Crystal & Space group & System & Functional & Result \\
\hline
cubic ZnSi64 & P-43m & - & r2SCAN with spin–orbit coupling & valence spin splitting 0.00 meV; conduction spin splitting 0.00 meV \\
orthorhombic Ti2TaB4 & Immm & - & r²SCAN & mean interband ε2 from 800 to 2500 nm 28 \\
rhombohedral Y3Ir7Zn2 & R-3m & - & r²SCAN & shear modulus 77.7 GPa; Young's modulus 207 GPa; Poisson ratio 0.33; density 14 g/cm³; hydrostatic bulk modulus 201 GPa; universal anisotropy index 0.54 \\
orthorhombic Sr5Ge2P6 & Pbam & - & r2SCAN+rVV10 shifted to the HSE06 gap & refractive index at long wavelengths 3.05; electronic permittivity 9.28; refractive index at 589 nm 3.26; birefringence at long wavelengths 0.052; birefringence at 589 nm 0.054; onset of direct absorption at 1 per μm 1.05 eV \\
hexagonal Rb5Pu3O12 & P-62m & - & r2SCAN+U & plasma frequency 1.38 eV; rms Fermi velocity 5.47 ×10⁵ m/s; resistivity times mean free path 140 ×10⁻¹⁶ Ω m²; lowest plasma frequency 0.01 eV; highest plasma frequency 2.40 eV; resistivity times mean free path along best axis 46.7 ×10⁻¹⁶ Ω m² \\
Sn3SbTe2 & Immm & 119Sn Mössbauer spectrum & r2SCAN+rVV10 & mean isomer shift against CaSnO3 or SnO2 3.07 mm/s \\
tetragonal Ti2WRh & P4/mmm & - & r²SCAN & shear modulus 79.6 GPa; Young's modulus 212 GPa; Poisson ratio 0.33; density 10.4 g/cm³; hydrostatic bulk modulus 207 GPa; universal anisotropy index 0.23 \\
monoclinic Ni2Pd4Cu3 & C2/m & - & r²SCAN & volume 13.0 Å³ per atom \\
trigonal Zr2Ni4InAl & P-3m1 & - & r²SCAN & plasma frequency 4.35 eV; rms Fermi velocity 4.12 ×10⁵ m/s; resistivity times mean free path 11.2 ×10⁻¹⁶ Ω m²; lowest plasma frequency 3.87 eV; highest plasma frequency 4.57 eV; resistivity times mean free path along best axis 10.2 ×10⁻¹⁶ Ω m² \\
trigonal CsPaH2F8 & P-3 & - & r²SCAN & hole mass (in the ab plane) 11 m_e; hole mass (along c) 48 m_e \\
rhombohedral Zr2MnOs3 & R-3m & - & r²SCAN & nearest neighbours (Mn–Os) 2.56 Å; nearest neighbours (Zr–Os) 3.00 Å \\
rhombohedral Sr3La3YTe8 & R-3m & - & r2SCAN+rVV10 & mean Bader charge (Sr) 1.44 e; mean Bader charge (La) 1.64 e; mean Bader charge (Y) 1.84 e; mean Bader charge (Te) -1.38 e \\
Y6Au5Zn & Cmmm & - & r²SCAN & absorption of a small sphere in water (400 to 700 nm) 27 μm²/μm³; absorption of a small sphere in water (700 to 1350 nm) 7.7 μm²/μm³ \\
tetragonal NbNiIn & I4mm & - & r²SCAN & mean interband ε2 from 800 to 2500 nm 26 \\
tetragonal Fe2TiGe & P4/mmm & - & r²SCAN & field gradient Vzz (Ge) 8.01 ×10²¹ V/m²; field gradient's asymmetry (Ge) 0.00; quadrupole coupling size (Ge) 38.0 MHz; highest NQR line (Ge) 6.33 MHz \\
hexagonal Sc5Al4 & P63/mcm & - & r²SCAN & nearest neighbours (Sc–Al) 2.83 Å; nearest neighbours (Sc–Sc) 2.99 Å \\
orthorhombic C4H8Cl3MnN & Cmc21 & - & r2SCAN+rVV10 & mean Bader basin volume (N) 10.8 Å³; mean Bader basin volume (H) 5.3 Å³; mean Bader basin volume (Mn) 11.1 Å³; mean Bader basin volume (C) 10.9 Å³; mean Bader basin volume (Cl) 30.1 Å³ \\
tetragonal CaPd8Zn4 & I4/mmm & - & r²SCAN & reflectance (450 nm) 52 %; reflectance (550 nm) 55 %; reflectance (633 nm) 59 %; reflectance (650 nm) 59 % \\
monoclinic NaCr2MoF8 & C2/m & - & r2SCAN+U & electron density of states mass 4.2 m_e; effective density of conduction states at 300 K 2.1e+20 per cm³; distance to the next conduction band of its spin 0.16 eV; hole mass 29 m_e; hole density of states mass 15 m_e; effective density of valence states at 300 K 1.5e+21 per cm³ \\
hexagonal AuGaGe & P63mc & - & r²SCAN & interband ε2 (3 eV) 17; interband ε2 (5 eV) 6.1 \\
La2AgGa7 & P-4m2 & - & r²SCAN & interband ε2 (3 eV) 17; interband ε2 (5 eV) 7.1 \\
tetragonal Mg4Pd5In & P4/mmm & - & r²SCAN & bulk modulus 108 GPa \\
V2CrPd9 & P4/mmm & - & r²SCAN & net moment 0.00 μB per atom \\
monoclinic Li2TeO3 & C2/c & - & r2SCAN+rVV10 & mean Bader basin volume (Li) 3.0 Å³; mean Bader basin volume (Te) 20.2 Å³; mean Bader basin volume (O) 17.6 Å³ \\
Sr2MgPd4Bi3 & P-4m2 & - & r2SCAN+rVV10 & mean Bader basin volume (Sr) 20.3 Å³; mean Bader basin volume (Mg) 7.9 Å³; mean Bader basin volume (Pd) 26.3 Å³; mean Bader basin volume (Bi) 29.2 Å³ \\
tetragonal La2Pt4GaAs3 & P-4m2 & - & r²SCAN & electrons per atom (filled shells, As 4p) 3.5; band centre from the Fermi level (filled shells, As 4p) -4.54 eV \\
tetragonal Ti4SiB & P4/mcc & - & r²SCAN & unscreened plasma energy of free electrons 3.48 eV; least unscreened plasma energy over polarisations 2.86 eV; lowest plasmon 18.57 eV; sunlight absorbed by an opaque piece 45 %; daylight through a 10 nm film 24 %; width of hyperbolic range 0.00 eV \\
Nb3PSe3 & P63/m & - & r²SCAN & absorption of a small sphere in water (400 to 700 nm) 18 μm²/μm³; absorption of a small sphere in water (700 to 1350 nm) 5.6 μm²/μm³ \\
Ni3Cu2Ge & Cmmm & - & r²SCAN & resistivity times mean free path along worst axis 18.1 ×10⁻¹⁶ Ω m² \\
monoclinic Y6ZnTe5 & C2/m & - & r2SCAN+rVV10 & absorption of a small sphere in water (400 to 700 nm) 17 μm²/μm³; absorption of a small sphere in water (700 to 1350 nm) 12 μm²/μm³ \\
MgCoIrGa & F-43m & - & r²SCAN & nearest neighbours (Co–Ga) 2.60 Å; nearest neighbours (Mg–Co) 2.60 Å; nearest neighbours (Mg–Ir) 2.60 Å \\
monoclinic Fe2RhBr8 & Cm & - & r2SCAN+U+rVV10 & energy above hull 98 meV/atom; density 4.46 g/cm³ \\